Simulation summary

[r2SCAN] BiNi₅Sc₁₂ (Immm): volume = 19.9 Å³/atom
[the Bethe-Salpeter equation (on r2SCAN's bands, from G0W0's gap)] corundum-type Nb₂Mg₄O₉, gap: G0W0: calculated photon energy of the first bright exciton (counted from G0W0's gap) = 5.06 eV
[r2SCAN] Th₂C(1 1 1) (Fd-3m): surface energy = 1.00 J/m2
[r2SCAN+rVV10] Na₃AsS₄ (P-42₁c): density = 2.63 g/cm³, cohesive energy = 3.28 eV/atom
[r2SCAN] Cu₂Li₃O₄ (C2/m): bulk modulus = 73 GPa
[r2SCAN+DMFT at 600 K with a fixed double counting, paramagnetic] FeRe₃ (Pm-3m): paramagnet's gap by DMFT = 0.0 eV, mass enhancement by DMFT = 1.41, electronic heat capacity coefficient γ by DMFT, per formula unit = 10.6 mJ/(mol K²), largest instantaneous local moment along one axis by DMFT = 1.86 μB, paramagnet's largest lasting local moment along one axis by DMFT = 0.57 μB
[r2SCAN] AlMnFe₂(0 0 1) (I4/mmm): surface energy = 2.26 J/m2
[r2SCAN] FePt2N (P4/nmm): volume = 12.6 Å³/atom
[r2SCAN+rVV10] AsSeS(1 1 1) (C2/m) (remark: perhaps lowered by a distortion): surface energy = 0.15 J/m2
[r2SCAN+rVV10] TcNaO₄ (P2₁/c): net magnetic moment = 0.00 μB/atom
[DD-r2SCANH] RhTbO₃ (Pnma) (remark: 4f levels left out): calculated band gap = 2.29 eV
[r2SCAN] TcTa(2 2 1) (Pm-3m): work function = 4.06 eV
[r2SCAN] Bi₁₃O₂₀(3 0 1) (I23): surface energy = 0.49 J/m2
[r2SCAN] Co₅BaAs₃(0 0 1) (Cmcm): surface energy = 1.05 J/m2
[r2SCAN] MoCaB₃ (P2₁/m): formation energy = -0.44 eV/atom
[r2SCAN+U] delafossite CuLaO₂ (R-3m): net magnetic moment = 0.00 μB/atom
[HSE06] LaNa₃O₃ (P-31m): calculated least direct gap = 4.33 eV
[r2SCAN] Ca2SF2 (P-3m1): formation energy = -3.50 eV/atom
[r2SCAN] Al₅Mn(10-10) (P-62m): work function = 4.04 eV
[r2SCAN] BiIrZr (F-43m): shear modulus = 63 GPa, Young's modulus = 165 GPa
[the RPA on formation and cohesion (on r2SCAN's orbitals)] Ba3SrI8 (Pm): formation energy by the RPA = -2.06 eV per atom, cohesive energy by the RPA = 3.43 eV per atom
[r2SCAN] Ca6Zn2N (Fm-3m) (remark: the magnetic order is undecided): net magnetic moment = 0.09 μB/atom
[G0W0 with spin-orbit coupling] Ca₂Ba₂Sb₂O (I4/mmm): calculated band gap = 1.16 eV
[HSE06] Fe₃MnBi₄O₁₂ (P1): calculated band gap = 2.83 eV